DFT results

Task: estimate the r2SCAN+rVV10 result for CoGa(110) on a BaTe(100) substrate (remark: this method failed a lab check: work of separation).
Answer: separation work 0.765 J/m^2

Task: estimate the r2SCAN+rVV10 result for Fm-3m Tl2PtCl6(111) on P-3m1 ZrSe2(0001).
Answer: separation work 0.294 J/m^2, closest atomic contact across the interface 3.31 Å and interface dipole 0.0605 eV

Task: estimate the r2SCAN+rVV10 result for Ni3Si(100) on a LuRh2(100) substrate.
Answer: separation work 4.11 J/m^2, closest atomic contact across the interface 2.43 Å and Φ(film) − Φ(substrate) 0.742 eV

Task: estimate the r2SCAN+rVV10 result for Cu3AsS4(010) on a GeSe(100) substrate.
Answer: separation work 0.370 J/m^2, closest atomic contact across the interface 2.53 Å and interface dipole 0.325 eV

Q: What does r2SCAN+rVV10 give for Pm-3m HfIr3(111) on Pm-3m PaIr3(111)?
A: The separation work is 5.79 J/m^2, the closest atomic contact across the interface is 2.81 Å and the Φ(film) − Φ(substrate) is 0.338 eV.

Task: estimate the r2SCAN+rVV10 result for CaO2(001) on a CsCuO(100) substrate.
Answer: separation work 0.549 J/m^2, closest atomic contact across the interface 2.34 Å and interface dipole 0.961 eV

Q: What does r2SCAN+rVV10 give for CoPt(101) on a Ti2AlN(0001) substrate?
A: The separation work is 5.52 J/m^2, the closest atomic contact across the interface is 2.44 Å and the Φ(film) − Φ(substrate) is 0.394 eV.

Task: estimate the r2SCAN+rVV10 result for SiTe2(0001) on a CrB4(001) substrate, fit 3.
Answer: separation work 1.39 J/m^2, closest atomic contact across the interface 2.27 Å and Φ(film) − Φ(substrate) -0.247 eV

Q: What does r2SCAN+rVV10 give for Pm(0001) on a RuAs2(001) substrate (remark: this method failed a lab check: work of separation)?
A: The separation work is 3.56 J/m^2.

Task: estimate the r2SCAN+rVV10 result for InBO3(10-14) on a Sr4As2O(001) substrate.
Answer: separation work 1.14 J/m^2, closest atomic contact across the interface 2.35 Å and interface dipole 2.15 eV

Q: What does r2SCAN+rVV10 give for NiAl(110) on a ScRh3(110) substrate?
A: The separation work is 4.18 J/m^2, the closest atomic contact across the interface is 2.56 Å and the Φ(film) − Φ(substrate) is 0.344 eV.

Task: estimate the r2SCAN+rVV10 result for ErSb(100) on a TiC(100) substrate.
Answer: separation work 1.47 J/m^2, closest atomic contact across the interface 2.28 Å and Φ(film) − Φ(substrate) -0.434 eV

Q: What does r2SCAN+rVV10 give for hexagonal C(0001) on a GeF2(011) substrate (remark: this method failed a lab check: work of separation)?
A: The separation work is 0.272 J/m^2.

Q: What does r2SCAN+rVV10 give for TiGa3(001) on a Mg2NF(001) substrate (remark: this method failed a lab check: work of separation)?
A: The separation work is 1.06 J/m^2.

Task: estimate the r2SCAN+rVV10 result for TaN(10-10) (P-6m2) on a Ca3PN(100) substrate (remark: this method failed a lab check: work of separation).
Answer: separation work 1.65 J/m^2

Q: What does r2SCAN+rVV10 give for Fm-3m Ir(111) on P63/mmc MoTe2(0001) (remark: this method failed a lab check: work of separation)?
A: The separation work is 1.36 J/m^2.

Q: What does r2SCAN+rVV10 give for fcc Co(111) on a Hf(0001) substrate?
A: The separation work is 4.89 J/m^2, the closest atomic contact across the interface is 2.46 Å and the Φ(film) − Φ(substrate) is 0.708 eV.

Task: estimate the r2SCAN+rVV10 result for Cu2HgSiTe4(001) on an InP(100) substrate, fit 2.
Answer: separation work 1.34 J/m^2, closest atomic contact across the interface 2.24 Å and interface dipole -0.597 eV

Task: estimate the r2SCAN+rVV10 result for F-43m GaP(110) on R-3m Ba3P2O8(0001).
Answer: separation work 0.219 J/m^2, closest atomic contact across the interface 3.45 Å and interface dipole 0.358 eV

Task: estimate the r2SCAN+rVV10 result for the Ag(001)/rock salt-type KBr(001) interface (remark: this method failed a lab check: a work of adhesion's change between two substrates).
Answer: ideal work of separation (W_sep) 0.390 J/m^2, interfacial work of adhesion (bounded above by 2γ of the metal) 0.387 J/m^2 and contact angle 135 deg

Q: What does r2SCAN+rVV10 give for orthorhombic BaTiO3(100) on a SrZn2As2(10-11) substrate?
A: The separation work is 1.20 J/m^2, the closest atomic contact across the interface is 2.29 Å and the interface dipole is 0.0161 eV.

Task: estimate the r2SCAN+rVV10 result for Fm-3m YP(100) on Fm-3m Al(100).
Answer: separation work 1.29 J/m^2, closest atomic contact across the interface 2.43 Å and Φ(film) − Φ(substrate) -0.272 eV

Task: estimate the r2SCAN+rVV10 result for TiNb3O6(10-11) on a cubic ZnS(110) substrate.
Answer: separation work 0.846 J/m^2, closest atomic contact across the interface 2.02 Å and interface dipole -1.11 eV

Q: What does r2SCAN+rVV10 give for Ti3B4(001) on a cubic TaN(100) substrate?
A: The separation work is 5.13 J/m^2, the closest atomic contact across the interface is 1.98 Å and the Φ(film) − Φ(substrate) is 0.917 eV.